Simulation summary

compound	space group	system	functional	result
ordered Ga0.75Al0.25As	P-4m2, no. 115	-	PBEsol	mean distance to the nearest neighbour 2.454 Å; lattice constant a 4.013 Å; lattice constant c 11.31 Å; mean distance from the As site to its 4 nearest neighbours 2.455 Å
GaInPAs	R3m, no. 160	+1.5% biaxial strain in the (0001) plane, other dimensions held	LDA	mean distance to the nearest neighbour 2.467 Å; shortest distance from P to its first shell of neighbours 2.463 Å; longest distance from P to its first shell of neighbours 2.539 Å
InGaNBi	P3m1, no. 156	+1.12% shear strain between [11-20] and [1-100]	rev-vdW-DF2	mean distance to the nearest neighbour 2.247 Å; shortest distance from Ga to its first shell of neighbours 1.928 Å; longest distance from Ga to its first shell of neighbours 1.928 Å
PbGe9	Imm2	-4.5% uniaxial strain along [100], other dimensions held	PBE	mean distance to the nearest neighbour 2.489 Å; shortest distance from Pb to its first shell of neighbours 2.674 Å; longest distance from Pb to its first shell of neighbours 2.712 Å
NbSTe	-	sheet, on the lattice of PtSTe	PBEsol	mean distance to the nearest neighbour 2.596 Å; height between the outermost atoms 3.225 Å
Ga2Sr3O5Cl2	I4/mmm, no. 139	on the lattice of Ca3Ga2O5Cl2	PBE+D3(BJ)	mean distance to the nearest neighbour 2.237 Å; mean distance from the Sr site to its first shell of neighbours 2.686 Å
Sb2SeTe2	-	sheet, +3% uniaxial strain along a shortest lattice vector	PBE	mean distance to the nearest neighbour 3.006 Å; height between the outermost atoms 7.015 Å; shortest distance from Te to its first shell of neighbours 2.999 Å; longest distance from Te to its first shell of neighbours 3.020 Å; transverse strain in the plane -0.693 %
PtZrSi	F-43m, no. 216	-1.5% biaxial strain in the (001) plane, other dimensions held	PBE	mean distance to the nearest neighbour 2.626 Å; shortest distance from Si to its first shell of neighbours 2.626 Å; longest distance from Si to its first shell of neighbours 2.626 Å
PdPb2	I4/mcm	+1% biaxial strain in the (001) plane, other dimensions held	r2SCAN	mean distance to the nearest neighbour 2.990 Å; shortest distance from Pd to its first shell of neighbours 2.949 Å; longest distance from Pd to its first shell of neighbours 3.010 Å
RuBN2	P-6m2, no. 187	on the lattice of FeBN2	rVV10	mean distance to the nearest neighbour 1.632 Å; mean distance from the Ru site to its 3 nearest neighbours 1.632 Å
β-trigermanium tetranitride	-	+2% biaxial strain in the (0001) plane, other dimensions held	PBE	mean distance to the nearest neighbour 1.880 Å; shortest distance from Ge to its first shell of neighbours 1.879 Å; longest distance from Ge to its first shell of neighbours 1.899 Å
zinc-blende ZnS	-	+1.6% uniaxial strain along [001], other dimensions held	PBE	mean distance to the nearest neighbour 2.370 Å; shortest distance from S to its first shell of neighbours 2.370 Å; longest distance from S to its first shell of neighbours 2.370 Å
LaRhGe3	I4mm	on the lattice of LaRhSi3	r2SCAN	mean distance to the nearest neighbour 2.521 Å; mean distance from the Ge site to its first shell of neighbours 2.528 Å
ZnCdMg2O4	P3m1, no. 156	+6.75% shear strain between [1-100] and [0001]	PBEsol	mean distance to the nearest neighbour 1.993 Å; shortest distance from Mg to its first shell of neighbours 1.964 Å; longest distance from Mg to its first shell of neighbours 2.003 Å
CuAlSiSe4	I-4	+3% biaxial strain in the (001) plane, other dimensions held	PBE	mean distance to the nearest neighbour 2.380 Å; shortest distance from Se to its first shell of neighbours 2.341 Å; longest distance from Se to its first shell of neighbours 2.506 Å
AgK2Br3	P-3m1, no. 164	on the lattice of K2AgCl3	PBEsol	mean distance to the nearest neighbour 2.930 Å; mean distance from the Br site to its 6 nearest neighbours 2.975 Å
Fe2O3 (diiron trioxide)	R-3c, no. 167	+1.5% uniaxial strain along [1-100], other dimensions held	PBE	mean distance to the nearest neighbour 1.902 Å; shortest distance from Fe to its first shell of neighbours 1.900 Å; longest distance from Fe to its first shell of neighbours 1.972 Å
Ni5PtMn6	P2/m, no. 10	-3.6% biaxial strain in the (010) plane, other dimensions held	PBE	mean distance to the nearest neighbour 2.466 Å; shortest distance from Pt to its first shell of neighbours 2.581 Å; longest distance from Pt to its first shell of neighbours 2.928 Å
ordered In0.5Ga0.5S	R3m, no. 160	on the lattice of InGaSe2	PBE+D3(BJ)	mean distance to the nearest neighbour 2.494 Å; mean distance from the S site to its 3 nearest neighbours 2.494 Å
NbP (niobium monophosphide)	I4_1md, no. 109	-3% biaxial strain in the (001) plane, other dimensions held	PBE	mean distance to the nearest neighbour 2.487 Å; shortest distance from P to its first shell of neighbours 2.487 Å; longest distance from P to its first shell of neighbours 2.494 Å
hexagonal GST225	-	+5.4% shear strain between [11-20] and [0001]	rev-vdW-DF2	mean distance to the nearest neighbour 2.968 Å; shortest distance from Sb to its first shell of neighbours 2.987 Å; longest distance from Sb to its first shell of neighbours 3.207 Å
Ni3In2Sb2	C2/m	+4.5% shear strain between [100] and [010]	PBE	mean distance to the nearest neighbour 2.608 Å; shortest distance from Ni to its first shell of neighbours 2.598 Å; longest distance from Ni to its first shell of neighbours 2.801 Å
BaSrTi2O6 (BST 50/50)	I4mm, no. 107	+4.5% shear strain between [001] and [100]	PBE	mean distance to the nearest neighbour 2.037 Å; shortest distance from Sr to its first shell of neighbours 2.676 Å; longest distance from Sr to its first shell of neighbours 3.110 Å
Sn3ZrS8	R-3m, no. 166	+1.6% uniaxial strain along [0001], other dimensions held	PBE	mean distance to the nearest neighbour 2.606 Å; shortest distance from S to its first shell of neighbours 2.597 Å; longest distance from S to its first shell of neighbours 2.612 Å